Computed values

YPd$_{2}$Sn (P2$_{1}$/m, #11) was studied in DFT-r2SCAN, where its average atomic basin volume of yttrium from Bader analysis equals 14.4 Å^3, its average atomic basin volume of palladium from Bader analysis equals 21.2 Å^3 and its average atomic basin volume of tin from Bader analysis equals 21.5 Å^3.

Pd$_{2}$CuAu (P4/mmm, #123) was studied in DFT-r2SCAN, where its average atomic basin volume of palladium from Bader analysis equals 15.3 Å^3, its average atomic basin volume of copper from Bader analysis equals 10.9 Å^3 and its average atomic basin volume of gold from Bader analysis equals 17.2 Å^3.

Ca$_{2}$NiCu$_{3}$ (P6$_{3}$/mmc, #194) was studied in DFT-r2SCAN, where its average atomic basin volume of calcium from Bader analysis equals 13.4 Å^3, its average atomic basin volume of nickel from Bader analysis equals 18.4 Å^3 and its average atomic basin volume of copper from Bader analysis equals 18.0 Å^3.

Within DFT-r2SCAN, Sc6In2O (Fm-3m) is found to have an average atomic basin volume of scandium from Bader analysis of 14.4 Å^3, an average atomic basin volume of indium from Bader analysis of 39.3 Å^3 and an average atomic basin volume of oxygen from Bader analysis of 12.8 Å^3.

Within DFT-r2SCAN, ScAuGa (P$\bar{6}$2m, #189) is found to have an average atomic basin volume of scandium from Bader analysis of 11.1 Å^3, an average atomic basin volume of gold from Bader analysis of 26.2 Å^3 and an average atomic basin volume of gallium from Bader analysis of 17.3 Å^3.

Within DFT-r2SCAN, Fe2As3Se (Pm) is found to have an average atomic basin volume of iron from Bader analysis of 10.7 Å^3, an average atomic basin volume of arsenic from Bader analysis of 18.0 Å^3 and an average atomic basin volume of selenium from Bader analysis of 19.0 Å^3.

NaPbMnCl$_{6}$ (C2, #5) was studied in r2SCAN+U+rVV10, where its average atomic basin volume of sodium from Bader analysis equals 8.6 Å^3, its average atomic basin volume of lead from Bader analysis equals 24.8 Å^3, its average atomic basin volume of manganese from Bader analysis equals 9.7 Å^3 and its average atomic basin volume of chlorine from Bader analysis equals 31.3 Å^3.

Within DFT-r2SCAN, Ta$_{6}$CoRu$_{5}$ (C2/m, #12) is found to have an average atomic basin volume of tantalum from Bader analysis of 13.7 Å^3, an average atomic basin volume of cobalt from Bader analysis of 14.0 Å^3 and an average atomic basin volume of ruthenium from Bader analysis of 18.1 Å^3.

Within DFT-r2SCAN, Ti$_{4}$RuCu (P4/mmm, #123) is found to have an average atomic basin volume of titanium from Bader analysis of 13.1 Å^3, an average atomic basin volume of ruthenium from Bader analysis of 20.9 Å^3 and an average atomic basin volume of copper from Bader analysis of 18.4 Å^3.

Within r2SCAN+rVV10, BaAg$_{2}$TeSe$_{4}$ (I222, #23) is found to have an average atomic basin volume of silver from Bader analysis of 22.7 Å^3, an average atomic basin volume of barium from Bader analysis of 27.7 Å^3, an average atomic basin volume of tellurium from Bader analysis of 26.1 Å^3 and an average atomic basin volume of selenium from Bader analysis of 31.9 Å^3.

C$_{12}$H$_{12}$AuClF$_{6}$N$_{3}$P (P$\bar{1}$, #2) was studied in r2SCAN+rVV10, where its average atomic basin volume of nitrogen from Bader analysis equals 11.3 Å^3, its average atomic basin volume of hydrogen from Bader analysis equals 6.0 Å^3, its average atomic basin volume of gold from Bader analysis equals 18.4 Å^3, its average atomic basin volume of carbon from Bader analysis equals 9.6 Å^3, its average atomic basin volume of phosphorus from Bader analysis equals 2.1 Å^3 and its average atomic basin volume of chlorine from Bader analysis equals 30.6 Å^3.

C$_{2}$H$_{8}$Li$_{2}$N$_{8}$O$_{8}$ (C2/c, #15) was studied in r2SCAN+rVV10, where its average atomic basin volume of lithium from Bader analysis equals 3.1 Å^3, its average atomic basin volume of carbon from Bader analysis equals 4.9 Å^3, its average atomic basin volume of oxygen from Bader analysis equals 16.1 Å^3, its average atomic basin volume of nitrogen from Bader analysis equals 10.5 Å^3 and its average atomic basin volume of hydrogen from Bader analysis equals 2.0 Å^3.

PuPd2Si2 (I4/mmm) was studied in DFT-r2SCAN, where its average atomic basin volume of plutonium from Bader analysis equals 20.1 Å^3, its average atomic basin volume of palladium from Bader analysis equals 18.1 Å^3 and its average atomic basin volume of silicon from Bader analysis equals 15.0 Å^3.

Within DFT-r2SCAN, CaIrZnSn (C2/m) is found to have an average atomic basin volume of calcium from Bader analysis of 14.4 Å^3, an average atomic basin volume of iridium from Bader analysis of 27.5 Å^3, an average atomic basin volume of zinc from Bader analysis of 18.5 Å^3 and an average atomic basin volume of tin from Bader analysis of 24.1 Å^3.

EuPtIn$_{4}$ (Cmcm, #63) was studied in DFT-r2SCAN, where its average atomic basin volume of europium from Bader analysis equals 21.3 Å^3, its average atomic basin volume of platinum from Bader analysis equals 25.6 Å^3 and its average atomic basin volume of indium from Bader analysis equals 24.2 Å^3.

LaCuGeN (P4/nmm) was studied in DFT-r2SCAN, where its average atomic basin volume of lanthanum from Bader analysis equals 20.3 Å^3, its average atomic basin volume of copper from Bader analysis equals 14.0 Å^3, its average atomic basin volume of germanium from Bader analysis equals 16.6 Å^3 and its average atomic basin volume of nitrogen from Bader analysis equals 15.4 Å^3.

SnHgTl2Te4 (I-42m) was studied in r2SCAN+rVV10, where its average atomic basin volume of thallium from Bader analysis equals 29.3 Å^3, its average atomic basin volume of mercury from Bader analysis equals 26.2 Å^3, its average atomic basin volume of tin from Bader analysis equals 23.4 Å^3 and its average atomic basin volume of tellurium from Bader analysis equals 38.0 Å^3.

NdPdSn (P$\bar{6}$2m, #189) was studied in DFT-r2SCAN, where its average atomic basin volume of neodymium from Bader analysis equals 20.3 Å^3, its average atomic basin volume of palladium from Bader analysis equals 23.6 Å^3 and its average atomic basin volume of tin from Bader analysis equals 25.3 Å^3.

Within DFT-r2SCAN, Cs$_{2}$Pb$_{2}$(CO$_{3}$)$_{3}$ (I2$_{1}$3, #199) is found to have an average atomic basin volume of cesium from Bader analysis of 33.9 Å^3, an average atomic basin volume of lead from Bader analysis of 21.9 Å^3, an average atomic basin volume of carbon from Bader analysis of 3.0 Å^3 and an average atomic basin volume of oxygen from Bader analysis of 15.6 Å^3.

BiMgNi2O6 (R3) was studied in r2SCAN+U, where its average atomic basin volume of bismuth from Bader analysis equals 12.8 Å^3, its average atomic basin volume of magnesium from Bader analysis equals 4.8 Å^3, its average atomic basin volume of nickel from Bader analysis equals 8.2 Å^3 and its average atomic basin volume of oxygen from Bader analysis equals 12.2 Å^3.

Within DFT-r2SCAN, BaMg$_{3}$Pt$_{2}$ (C2/m, #12) is found to have an average atomic basin volume of barium from Bader analysis of 27.1 Å^3, an average atomic basin volume of magnesium from Bader analysis of 7.7 Å^3 and an average atomic basin volume of platinum from Bader analysis of 43.2 Å^3.

CaTa2O6 (Fm-3m) was studied in DFT-r2SCAN, where its average atomic basin volume of calcium from Bader analysis equals 12.8 Å^3, its average atomic basin volume of tantalum from Bader analysis equals 8.8 Å^3 and its average atomic basin volume of oxygen from Bader analysis equals 14.8 Å^3.

Within r2SCAN+rVV10, Ag$_{2}$CdSnSe$_{4}$ (Pm, #6) is found to have an average atomic basin volume of silver from Bader analysis of 24.1 Å^3, an average atomic basin volume of cadmium from Bader analysis of 21.6 Å^3, an average atomic basin volume of tin from Bader analysis of 22.5 Å^3 and an average atomic basin volume of selenium from Bader analysis of 32.3 Å^3.

Within r2SCAN+rVV10, Sn$_{2}$TeSe (R$\bar{3}$m, #166) is found to have an average atomic basin volume of tin from Bader analysis of 24.6 Å^3, an average atomic basin volume of tellurium from Bader analysis of 37.0 Å^3 and an average atomic basin volume of selenium from Bader analysis of 30.4 Å^3.

Within DFT-r2SCAN, UNi$_{4}$In (F$\bar{4}$3m, #216) is found to have an average atomic basin volume of uranium from Bader analysis of 18.8 Å^3, an average atomic basin volume of nickel from Bader analysis of 12.6 Å^3 and an average atomic basin volume of indium from Bader analysis of 16.6 Å^3.

Pu6VO12 (P-1) was studied in r2SCAN+U, where its average atomic basin volume of plutonium from Bader analysis equals 17.1 Å^3, its average atomic basin volume of vanadium from Bader analysis equals 8.9 Å^3 and its average atomic basin volume of oxygen from Bader analysis equals 13.3 Å^3.

LiAg$_{2}$MnCl$_{6}$ (P1, #1) was studied in r2SCAN+U, where its average atomic basin volume of lithium from Bader analysis equals 3.9 Å^3, its average atomic basin volume of silver from Bader analysis equals 20.0 Å^3, its average atomic basin volume of manganese from Bader analysis equals 11.4 Å^3 and its average atomic basin volume of chlorine from Bader analysis equals 29.6 Å^3.

Within r2SCAN+rVV10, PuCdSb2 (P4/nmm) is found to have an average atomic basin volume of plutonium from Bader analysis of 22.8 Å^3, an average atomic basin volume of cadmium from Bader analysis of 21.2 Å^3 and an average atomic basin volume of antimony from Bader analysis of 29.4 Å^3.

Pd$_{9}$Ga$_{2}$Sn (P4/mmm, #123) was studied in DFT-r2SCAN, where its average atomic basin volume of palladium from Bader analysis equals 15.8 Å^3, its average atomic basin volume of gallium from Bader analysis equals 12.0 Å^3 and its average atomic basin volume of tin from Bader analysis equals 15.3 Å^3.

Within DFT-r2SCAN, NbNiP$_{8}$ (P$\bar{3}$1c, #163) is found to have an average atomic basin volume of niobium from Bader analysis of 13.5 Å^3, an average atomic basin volume of nickel from Bader analysis of 10.7 Å^3 and an average atomic basin volume of phosphorus from Bader analysis of 16.1 Å^3.

Na$_{2}$AcOsO$_{6}$ (P2$_{1}$/c, #14) was studied in DFT-r2SCAN, where its average atomic basin volume of sodium from Bader analysis equals 8.4 Å^3, its average atomic basin volume of actinium from Bader analysis equals 22.4 Å^3, its average atomic basin volume of osmium from Bader analysis equals 9.4 Å^3 and its average atomic basin volume of oxygen from Bader analysis equals 15.0 Å^3.

Within DFT-r2SCAN, TiIr$_{3}$Zn$_{2}$ (Cmmm, #65) is found to have an average atomic basin volume of titanium from Bader analysis of 8.2 Å^3, an average atomic basin volume of iridium from Bader analysis of 18.5 Å^3 and an average atomic basin volume of zinc from Bader analysis of 9.8 Å^3.